First-principles data

Within PBE, the (100) surface of LiSc2Ga2 [P4/mbm] (10.3 Å film) is found to have a surface energy of 1.3 J m⁻².

Within PBEsol, InAl2P3 [Imm2] is found to have a ΔHf of -0.5 eV/atom.